HSE06-D3(BJ)//r²SCAN+rVV10 with a ωB97M-V cluster correction run on a-SiO2 with a free-OH surface coverage of 1.4 groups/nm², etch step (*O)3SiF + HF(g) → (*O)2SiF2 + *OH (HF breaking the Si-O back bond), Si site with initial bond lengths Si-F 1.58 Å and Si-O 1.62, 1.64, 1.66 Å, breaking the 1.66 Å bond, 1.45 nm² cell (remark: r2SCAN+rVV10 missed its lab check on barriers; one patch of a glass that a learned potential made; one site of one small amorphous model; the surface is metastable, as it has a lower form) finished: reaction barrier measured from the adsorbed initial state = 0.88 eV, TS energy relative to isolated reactants = 0.48 eV, reverse barrier = 2.35 eV
HSE06-D3(BJ)//r²SCAN+rVV10 run on Si(111) capped by a monolayer of F, one on each topmost Si, etch step (*Si)SiF3 → *SiF + SiF2(g) (SiF2 leaving; once the site has reacted with 2 F2), 1.15 nm² surface cell (remark: r2SCAN+rVV10 missed its lab check on barriers; an adsorbed atom starts beneath the surface; the saddle may be that of another motion) finished: kinetic barrier = 2.02 eV, activation energy of the reverse reaction, measured from the adsorbed products = 0.49 eV, effective activation energy E_a,eff (largest uphill climb from any state to a later one, desorption included) = 2.02 eV